Simulation summary

H|Ge1Si1|Cl at −2.5% strain with 20×10¹² holes per cm² / r2SCAN meta-GGA / Stark shift of the gap 43 meV / capacitance-equivalent thickness 1.68 nm